crystal  case  functional  remark  result
Si(111), with one OH on each top Si atom  reaction O-H* + AlMe3 → O-AlMe2* + CH4 (first ligand exchange), computational cell spanning 1.15 nm^2  rev-vdW-DF2//r²SCAN+rVV10  not checked against measurements; includes a rearrangement after desorption  E$_{des}$ of the gas-phase product -0.21 eV
low-cristobalite SiO$_2$(101) carrying 4.9 single silanol (≡Si–OH) sites per nm²  etch step (*O)2SiCl2 + HCl(g) + H2O(g) → (*O)SiCl3 + *OH + H2O(g) (HCl breaking the Si-O back bond, with H2O as the proton's relay; once the site has reacted with 1 HCl), lateral cell size: 1.63 nm²  HSE06-D3(BJ)//r²SCAN+rVV10 with a CCSD(T) cluster correction  not checked against measurements; a better way to the gas may need less  desorption energy E$_{des}$ of the volatile product 0.56 eV
hydroxylated α-Al$_2$O$_3$ substrate, (0001) face, bridging OH site density 15.3 nm⁻²  reaction O-H* + Ta(NtBu)(NEt2)3 → O-Ta(NtBu)(NEt2)2* + HNEt2 (first ligand exchange), 1.37 nm² simulation cell  RPBE//r²SCAN+rVV10  not checked against measurements; includes a rearrangement after desorption  desorption energy of the gas-phase product -1.70 eV
WO$_3$(001) (monoclinic phase, bare surface)  etch step *W + *OH + HF(g) → *W-F + H2O(g) (HF turning OH into H2O; once the site has reacted with 1 HF), in-plane supercell area: 1.08 nm2  RPBE//r²SCAN+rVV10  not checked against measurements; a better way to the gas may need less  desorption energy of the volatile product 1.45 eV